First-principles data

We ran HSE06 on a Si_3≡C• defect near the interface of SiO₂ on the polar faces of 4H-SiC (0.8 Å into the 4H-SiC from interface 2, the C face, (000-1), of 4H-SiC against SiO2, total charge 0, reaction: C-H + H2O → C-OH + H2) (remark: one path at one site in one model; an end point may not be fully relaxed; more than one step, with one saddle converged; the path dips below its end; not checked against measurements) and found that its reverse barrier is 1.99 eV.